{"compound": "MnSe", "space_group": "P63mc", "method": "r2SCAN+rVV10", "crystallographic density D_x [g/cm³]": 4.51, "energy relative to competing phases [meV/atom]": 27, "E_coh [eV/atom]": 3.98, "experiment": "MnSe (Fm-3m): cohesive energy = 680 kJ/mol (heats of formation); MnSe (cubic, Fm-3m): density = 5.35 g/cm³"}
{"compound": "CdZnP4", "space_group": "P21/c, no. 14", "method": "DFT (r2SCAN)", "crystallographic density D_x [g/cm³]": 3.90, "energy relative to competing phases [meV/atom]": -6, "E_coh [eV/atom]": 2.95}
{"compound": "KY2CuSe4", "space_group": "Cmcm, no. 63", "method": "r2SCAN+rVV10", "crystallographic density D_x [g/cm³]": 4.91, "energy relative to competing phases [meV/atom]": -16, "E_coh [eV/atom]": 4.84}
{"compound": "scandium tellurate", "space_group": "P321, no. 150", "method": "r2SCAN+rVV10", "crystallographic density D_x [g/cm³]": 4.92, "energy relative to competing phases [meV/atom]": -72, "E_coh [eV/atom]": 5.88}
{"compound": "SrRh", "space_group": "I41/amd, no. 141", "method": "DFT (r2SCAN)", "crystallographic density D_x [g/cm³]": 5.80, "energy relative to competing phases [meV/atom]": 8, "E_coh [eV/atom]": 3.85, "electronic density of states at the Fermi level N(E_F) [per eV per atom]": 0.53}
{"compound": "V2Mn3As3", "space_group": "P63/mcm, no. 193", "method": "r2SCAN+rVV10", "crystallographic density D_x [g/cm³]": 6.85, "energy relative to competing phases [meV/atom]": 111, "E_coh [eV/atom]": 4.07, "electronic density of states at the Fermi level N(E_F) [per eV per atom]": 0.39}
{"compound": "cubic indium germanate", "method": "DFT (r2SCAN)", "crystallographic density D_x [g/cm³]": 7.00, "energy relative to competing phases [meV/atom]": -8, "E_coh [eV/atom]": 4.79}
{"compound": "NaBa3NbO6", "space_group": "R-3c", "method": "DFT (r2SCAN)", "crystallographic density D_x [g/cm³]": 5.68, "energy relative to competing phases [meV/atom]": -51, "E_coh [eV/atom]": 5.71}